Computed values

Task: estimate the transition-state theory on r2SCAN+rVV10 result for the reaction Hf(NEtMe)4 → HfC12H32N4(H)* (in which the surface's O-H bond parts, with what it took from the surface in brackets; Hf(NEtMe)4 = tetrakis(ethylmethylamido)hafnium) at a full inhibitor layer of (dimethylamino)trimethylsilane (bound by SiMe3(NMe2) + H* → SiC3H9* + C2H7N; 2.5 per nm²), less one molecule per cell, on amorphous HfO2 surface bearing 6.7 OH groups per nm² (1.19 nm² supercell, gas pressure 10 Pa) (remark: not checked against measurements; a product has no bond to the surface, and might desorb; crowded by its periodic images; one patch of a glass that a learned potential made; the product can fall back, so it assumes a further step that takes 1 s; with estimated vibrations).
Answer: log10 of the site-normalized net reaction rate in s⁻¹ at 150 °C, with competing channels neglected -7.8, log10 of the site-normalized net reaction rate in s⁻¹ at 250 °C, with competing channels neglected -9.8 and log10 of the site-normalized net reaction rate in s⁻¹ at 350 °C, with competing channels neglected -11.2